Simulation summary

ordered Hf₀.₅Zr₀.₅O₂ (#7), F–Ta defect pair (FO–TaHf), polar orthorhombic phase, Hf and Zr in alternate (001) planes, charge -2, on the O site with 2 Hf at 2.13 to 2.25 Å and 2 Zr at 2.13 to 2.26 Å, atom: Hf with 6 O at 2.05 to 2.21 Å and 1 F at 2.18 Å, 2.2 Å from the defect by r²SCAN ΔSCF (remark: such values missed their lab check, which had only other elements; the frozen core may make Hf's shifts 10 to 20% too large) => Hf 4f BE shift due to initial-state effects, relative to the perfect lattice -0.13 eV